| Compound | Symmetry | Case | Method | Average nearest-neighbor outward relaxation at the defect site [angstrom] | Displacement d_max of the most displaced host atom [angstrom] |
|---|---|---|---|---|---|
| orthorhombic Ga₂BaSi₂ | Cmcm | neutral gallium monovacancy, simulation box of 30 atoms | r2SCAN | 0.045 | 0.141 |
| trigonal InTi₂Ba₃O₉ | P3̄m1 | neutral oxygen monovacancy (next to 1 In and 1 Ti), simulation box of 30 atoms | r2SCAN | 0.239 | 0.318 |
| BaAgO2 | P4/mmm | neutral Ba vacancy, 32-atom cell | r2SCAN | 0.152 | 0.153 |
| monoclinic SiGe | P2₁/m | neutral silicon monovacancy (next to 2 Ge and 2 Si), simulation box of 48 atoms | PBEsol | -0.551 | 2.126 |
| tetragonal PdPt₅ | P4/mmm | neutral platinum monovacancy (site 3 of 3), simulation box of 24 atoms | r2SCAN | -0.041 | 0.071 |
| tetragonal Rh₂Ba₃O₇ | I4/mmm | neutral rhodium monovacancy, simulation box of 24 atoms | r2SCAN | 0.171 | 0.338 |
| Y3RhPd2In2Sn | Cm | neutral Y-on-In antisite, 27-atom cell | r2SCAN | 0.031 | 0.280 |
| rhombohedral SnZn₈Au₆ | R3̄ | neutral zinc monovacancy (11-fold site), simulation box of 30 atoms | PBEsol | -0.166 | 1.750 |
| Ba2Pd4Zn3Ga | P-4m2 | neutral Zn-on-Pd antisite (site 3 of 3), 30-atom cell | r2SCAN | 0.048 | 0.157 |
| trigonal Al₃Ga₂InP₆ | P3m1 | neutral antisite gallium on the phosphorus sublattice (next to 4 Ga), simulation box of 48 atoms | r2SCAN | 0.083 | 0.095 |
| hexagonal Rh₆ZrGe₄ | P6̄m2 | neutral antisite rhodium on the germanium sublattice (9-fold site), simulation box of 33 atoms | r2SCAN | -0.001 | 0.089 |
| LaTaN2O | Pmc21 | neutral Ta vacancy, 40-atom cell | r2SCAN | 0.103 | 0.391 |